DFT results

- tetragonal La3Ni2B2N3 in I4/mmm, no. 139: DFT-r2SCAN interband ε_2 at 3 eV 9.2, interband ε_2 at 5 eV 5.4
- La2Ru2Cu in C2/c: DFT-r2SCAN interband ε_2 at 3 eV 19, interband ε_2 at 5 eV 7.6
- Sc2NiSi in P21/m: DFT-r2SCAN interband ε_2 at 0.5 eV 42, interband ε_2 at 0.75 eV 43, interband ε_2 at 1 eV 39, interband ε_2 at 1.25 eV 34, interband ε_2 at 1.5 eV 25, interband ε_2 at 2 eV 17
- ScPtGa5 in P4/mmm: DFT-r2SCAN interband ε_2 at 0.5 eV 43, interband ε_2 at 0.75 eV 31, interband ε_2 at 1 eV 28, interband ε_2 at 1.25 eV 24, interband ε_2 at 1.5 eV 22, interband ε_2 at 2 eV 26
- monoclinic Pd5Sb2Se2 in C2/m, no. 12: DFT-r2SCAN interband ε_2 at 3 eV 8.2, interband ε_2 at 5 eV 5.4
- cubic As5Se8 in F-43m, no. 216: r2SCAN+rVV10 interband ε_2 at 3 eV 23, interband ε_2 at 5 eV 8.5
- tetragonal Ca2In8Bi in P4/mmm, no. 123: DFT-r2SCAN interband ε_2 at 3 eV 9.1, interband ε_2 at 5 eV 3.1
- tetragonal Am2Ti2O5S2 in I4/mmm, no. 139: DFT-r2SCAN interband ε_2 at 3 eV 1.9, interband ε_2 at 5 eV 7.8
- hexagonal Ta3GeC2 in P6_3/mmc, no. 194: DFT-r2SCAN interband ε_2 at 3 eV 11, interband ε_2 at 5 eV 10
- orthorhombic La6RuZn2 in Amm2, no. 38: DFT-r2SCAN interband ε_2 at 3 eV 11, interband ε_2 at 5 eV 5.8
- rhombohedral Mg3Cu8Zn in R3m, no. 160: DFT-r2SCAN interband ε_2 at 3 eV 6.9, interband ε_2 at 5 eV 4.7
- tetragonal ScAu2 in I4/mmm, no. 139: DFT-r2SCAN interband ε_2 at 0.5 eV 8.3, interband ε_2 at 0.75 eV 7.2, interband ε_2 at 1 eV 7.6, interband ε_2 at 1.25 eV 11, interband ε_2 at 1.5 eV 13, interband ε_2 at 2 eV 20
- monoclinic Cu2HgGeTeSe3 in Cm, no. 8: r2SCAN+rVV10 interband ε_2 at 0.5 eV 4.5, interband ε_2 at 0.75 eV 4.9, interband ε_2 at 1 eV 5.8, interband ε_2 at 1.25 eV 7.6, interband ε_2 at 1.5 eV 11, interband ε_2 at 2 eV 7.2
- Ta5Al3 in C2/m: DFT-r2SCAN interband ε_2 at 0.5 eV 80, interband ε_2 at 0.75 eV 45, interband ε_2 at 1 eV 32, interband ε_2 at 1.25 eV 28, interband ε_2 at 1.5 eV 27, interband ε_2 at 2 eV 22
- hexagonal Ca3NiAl3Si2 in P-62m, no. 189: DFT-r2SCAN interband ε_2 at 0.5 eV 7.3, interband ε_2 at 0.75 eV 8.1, interband ε_2 at 1 eV 23, interband ε_2 at 1.25 eV 36, interband ε_2 at 1.5 eV 21, interband ε_2 at 2 eV 27
- orthorhombic LaSc3Pt2 in Pmc2_1, no. 26: DFT-r2SCAN interband ε_2 at 3 eV 8.3, interband ε_2 at 5 eV 11